Task: estimate the DFT-PBEsol result for rhombohedral Sr2IrCo (#160).
Answer: density of states within about 0.4 eV of the Fermi level 0.933 states/eV per atom, spin polarisation near the Fermi level -35.59 % and largest spin moment on one atom 1.178 μB